Calculated properties

We ran PET-OMat-S (machine-learned potential) on Zr2VGa3 [R-3m, rhombohedral] and found that its polycrystalline shear modulus in the Voigt-Reuss-Hill approximation is 61.43 GPa, its VRH-averaged elastic modulus E is 155.4 GPa, its elastic stiffness coefficient c11 is 179.1 GPa, its elastic stiffness coefficient c12 is 65.05 GPa, its elastic stiffness coefficient c13 is 78.55 GPa and its elastic stiffness coefficient c33 is 189.8 GPa.
We ran PBEsol on RbBaP [P6_3/mmc, hexagonal] and found that its E_form is -0.7 eV/atom.
When NaBiTe2 [R-3m, rhombohedral] is calculated with HSE06, the volume is 33 Å³ per atom.
When HfVInN [P-3m1] is calculated with r2SCAN+D3(BJ)-ATM, the density of states within about 0.2 eV of the Fermi energy is 0.415 states/eV per atom.
We ran PBEsol on Al3AsSb2 [P3m1] (at 1 GPa) and found that its volume is 27 Å³ per atom.
We ran LDA on Ga2C [P-3m1, trigonal] and found that its volume is 12 Å³ per atom.
We ran revTPSS on Hf2V3Cu [R-3m, rhombohedral] (with the lattice vectors of Hf2V3Pt) and found that its calculated bandgap energy is 0.0 eV.
We ran r²SCAN on TaTiSi [I4/mmm] and found that its E_form is -0.6 eV/atom.
We ran optB86b-vdW on fluorine (F) [C2/m, monoclinic] (remark: without LO-TO splitting) and found that its top zone-centre optical mode is 963 cm^-1.
We ran r2SCAN+SOC on BaSrMg4Au2Ag2 [Amm2, orthorhombic] and found that its E_form is -0.4 eV/atom.
We ran PET-MAD-S 1.6+D3(BJ) (machine-learned potential) on Ga8TeSe7 [P3m1, trigonal] and found that its polycrystalline shear modulus in the Voigt-Reuss-Hill approximation is 18.76 GPa, its VRH-averaged elastic modulus E is 46.91 GPa, its elastic stiffness coefficient c11 is 94.29 GPa, its elastic stiffness coefficient c12 is 24.81 GPa, its elastic stiffness coefficient c13 is 10.36 GPa and its elastic stiffness coefficient c33 is 36.67 GPa.
When Hg7S6Se [R3m, rhombohedral] is calculated with PET-OMAD-S+D3(BJ) (machine-learned potential), the volume is 25 Å³ per atom.